Simulation summary

monoclinic hafnium(IV) oxide (P2₁/c), Ca substitutional on Hf complexed with a Ta substitutional on Hf | HSE06 (remark: the host may rearrange around Ca_Hf–Ta_Hf(+1)) | total spin moment for q = +1 0 μB
α-aluminum(III) oxide (R-3c), Ca substitutional on Al complexed with a vacancy on the Al sublattice | HSE06 (remark: Ca_Al–v_Al(+1) can rearrange into a lower defect; a lower state of Ca_Al–v_Al(+1) may be missing; Ca_Al–v_Al can rearrange into a lower defect) | total spin moment for q = +1 3 μB
monoclinic ordered Hf₀.₅Zr₀.₅O₂ (Pc), La substitutional on Hf complexed with a La substitutional on Zr, ordered arrangement of the alloy atoms | HSE06 | total spin moment for q = 0 0 μB | total spin moment for q = -2 0 μB
diamond cubic Si (Fd-3m), Ga on Si's site next to interstitial C | HSE06 | total spin moment for q = 0 1 μB | total spin moment for q = -1 0 μB
baddeleyite (zirconium(IV) oxide), Si substitutional on Zr complexed with interstitial O | HSE06 | total spin moment for q = +1 1 μB | total spin moment for q = 0 0 μB | total spin moment for q = -2 0 μB
GaN (gallium mononitride), Mg substitutional on Ga complexed with a Sc substitutional on Ga | HSE06 | total spin moment for q = 0 1 μB | total spin moment for q = -1 0 μB
alpha-quartz SiO2 (P3221), Mg on Si's site next to interstitial Na | HSE06 (remark: the host may rearrange around Mg_Si–Na_i(+1)) | total spin moment for q = +1 0 μB
4H-SiC (P63mc), Cl on C's site next to a vacancy of Si | HSE06 (remark: another spin is within 0.1 eV) | total spin moment for q = +2 1 μB | total spin moment for q = +1 2 μB
2H-MoS2 (P63/mmc), P on S's site next to a vacancy of Mo | HSE06 (remark: P_S–v_Mo(-1) can rearrange into a lower defect; P_S–v_Mo can rearrange into a lower defect; another spin is within 0.1 eV) | total spin moment for q = -1 0 μB
anatase titanium(IV) oxide (I4₁/amd), Y substitutional on Ti | HSE06 (remark: the host may rearrange around Y_Ti(+1)) | total spin moment for q = +1 2 μB
GaAs (gallium monoarsenide), Zn substitutional on Ga complexed with a Zn substitutional on Ga | HSE06 | total spin moment for q = -1 1 μB | total spin moment for q = -2 0 μB
ZnO (zinc monoxide), Ag substitutional on Zn complexed with a Na substitutional on Zn | HSE06 | total spin moment for q = 0 2 μB | total spin moment for q = -1 1 μB | total spin moment for q = -2 0 μB
β-Ga2O3 (C2/m), Cl on O's site next to N on O's site | HSE06 (remark: Cl_O–N_O(+4) may not be converged) | total spin moment for q = +4 2 μB
AlN (aluminium nitride), Be substitutional on Al complexed with a Mg substitutional on Al | HSE06 (remark: another spin is within 0.1 eV) | total spin moment for q = +1 3 μB